Computed values

With optB88-vdW on rev-vdW-DF2 geometries, we obtain for an ordered monolayer of the phosphonic acid C10H6F17O3P (R-PO(OH)2 → RPO3H* + ½ H2, R = 1H,1H,2H,2H-perfluorodecyl) on clean Cu(111) single-crystal surface (3.04 molecules per square nanometre, with 1 in the computational cell) (remark: not checked against measurements) a reaction energy per molecule (from the uncoated surface and the gas, negative if favourable) of -2.39 eV.